According to r2SCAN+rVV10, a Cl atom (bonded to 3 W of the surface) of reacted HCl (split into Cl (on W) and H (on W)) on bare W(110) (coverage 0.88 per nm²) (remark: other products may be lower) has a min. Cl-W bond length (to surface) of 2.48 Å, a longest Cl–W(surf) bond length of 2.59 Å and a height along the surface normal, measured from the adsorbate-free slab's topmost heavy atom of 1.9 Å.